Computed values

* CuZnPdF6 [P-31c]: r²SCAN shifted to the HSE06 gap refractive index at 589 nm (E ⊥ c) 1.67, RI at 589 nm (along c) 1.66
* Rb2ZnSeS [P21/m]: r²SCAN+rVV10 shifted to the HSE06 gap n(589 nm) at 4° from c 1.90, 589 nm index of refraction with vibration direction approximately normal to (100) 2.12, refractive index at 589 nm for light polarized along b 2.25
* Sr4BiI5 [C2/m]: r²SCAN shifted to the HSE06 gap + spin-orbit coupling refractive index at 589 nm for light polarized along b 2.29, n(589 nm) at 37° from c 2.29, n(589 nm) at 21° from the a axis 2.33
* Na4Ni5O10 [P-1]: r²SCAN+U shifted to the HSE06 gap refractive index at 589 nm in a direction 28° from the b axis 2.36, n(589 nm) at 50° from the a axis 3.09, n(589 nm) at 40° from the a axis 3.24
* CsIn(HPO4)2 [P-1]: r²SCAN shifted to the HSE06 gap n(589 nm) at 7° from c 1.61, 589 nm index of refraction with vibration direction approximately normal to (100) 1.62, refractive index at 589 nm in a direction 32° from the b axis 1.63
* LaCmO2Cl2 [P4mm]: r²SCAN shifted to the HSE06 gap refractive index at 589 nm (E ⊥ c) 2.04, RI at 589 nm (along c) 2.00
* CaMg2F6 [C2/m]: r²SCAN shifted to the HSE06 gap 589 nm index of refraction with vibration direction approximately normal to (100) 1.37, n(589 nm) at 5° from c 1.38, refractive index at 589 nm for light polarized along b 1.38 [experiment: CaMg2F6 (phase not stated): refractive index = 1.411 (at 589 nm, greatest principal value)]
* Cs8Au3I4 [C2/m]: r²SCAN+rVV10 shifted to the HSE06 gap n(589 nm) at 13° from c 1.79, refractive index at 589 nm for light polarized along b 1.82, n(589 nm) at 57° from the a axis 1.85
* Rb2Tl2PdO6 [C2/m]: r²SCAN shifted to the HSE06 gap refractive index at 589 nm normal to the ab plane 2.11, refractive index at 589 nm for light polarized along b 2.45, refractive index at 589 nm for light polarized along a 2.46
* Sr2YFe2AlO7 [Ima2]: r²SCAN+U shifted to the HSE06 gap refractive index at 589 nm for light polarized along a 2.05, refractive index at 589 nm for light polarized along b 2.01, RI at 589 nm (along c) 2.01
* sodium tetrathiotantalate [Fdd2]: r²SCAN shifted to the HSE06 gap refractive index at 589 nm for light polarized along a 2.23, refractive index at 589 nm for light polarized along b 2.21, RI at 589 nm (along c) 2.24
* ferric titanate [Cmc21]: r²SCAN+U shifted to the HSE06 gap refractive index at 589 nm for light polarized along a 2.30, refractive index at 589 nm for light polarized along b 2.36, RI at 589 nm (along c) 2.27 [experiment: Fe2TiO5 (pseudobrookite, Cmcm): refractive index = 2.39 (at 589 nm)]
* C14H12BF2NO2 [Cc]: r²SCAN+rVV10 shifted to the HSE06 gap n(589 nm) at 58° from c 1.57, refractive index at 589 nm for light polarized along b 1.83, n(589 nm) at 22° from the a axis 2.50
* BiZnCoO5 [P21/c]: r²SCAN+U shifted to the HSE06 gap 589 nm index of refraction with vibration direction approximately normal to (100) 2.37, n(589 nm) at 4° from c 2.62, refractive index at 589 nm for light polarized along b 2.71
* K3V2MoO8 [P-3m1]: r²SCAN+U shifted to the HSE06 gap refractive index at 589 nm (E ⊥ c) 2.41, RI at 589 nm (along c) 2.29
* LiCrW2O8 [C2/c]: r²SCAN+U shifted to the HSE06 gap refractive index at 589 nm for light polarized along b 2.22, n(589 nm) at 30° from c 2.29, n(589 nm) at 31° from the a axis 2.36
* Cu4PtO5 [P2/m]: r²SCAN shifted to the HSE06 gap n(589 nm) at 50° from c 2.86, refractive index at 589 nm for light polarized along b 3.44, n(589 nm) at 40° from the a axis 3.66
* HgVCl2 [P-3m1]: r²SCAN+U+rVV10 shifted to the HSE06 gap refractive index at 589 nm (E ⊥ c) 2.91, RI at 589 nm (along c) 2.14
* SrLaAuSe3 [Cmcm]: r²SCAN+rVV10 shifted to the HSE06 gap refractive index at 589 nm for light polarized along a 3.08, refractive index at 589 nm for light polarized along b 3.01, RI at 589 nm (along c) 3.03
* K2MgHfS4 [P2/m]: r²SCAN shifted to the HSE06 gap n(589 nm) at 32° from c 2.26, n(589 nm) at 15° from the a axis 2.45, refractive index at 589 nm for light polarized along b 2.51
* K2BaCdP2 [Pmc21]: r²SCAN+rVV10 shifted to the HSE06 gap refractive index at 589 nm for light polarized along a 3.44, refractive index at 589 nm for light polarized along b 3.13, RI at 589 nm (along c) 3.17
* NaCu2HfCl8 [P-1]: r²SCAN+rVV10 shifted to the HSE06 gap refractive index at 589 nm nearly normal to the ab plane 1.62, n(589 nm) at 40° from the a axis 1.82, refractive index at 589 nm in a direction 14° from the b axis 1.85
* Mg2AsI [R-3m]: r²SCAN+rVV10 shifted to the HSE06 gap refractive index at 589 nm (E ⊥ c) 2.94, RI at 589 nm (along c) 2.92
* Cs2HgTl2Te2 [C2/m]: r²SCAN+rVV10 shifted to the HSE06 gap n(589 nm) at 8° from c 3.22, refractive index at 589 nm for light polarized along b 3.51, 589 nm index of refraction with vibration direction approximately normal to (100) 4.52